Within HSE06, the point defect Si_Pt in hexagonal PtSn (site fraction 1/16) is found to have a density of states within about 0.4 eV of the Fermi level of 0.337 states/eV per atom. A slab model of the (001) surface of MgV₅Ru₆ (~13 Å thick ({110} of the parent cubic lattice), outermost Ru replaced by Fe) was studied in r²SCAN (remark: doubtful), where its work function equals 4.63 eV.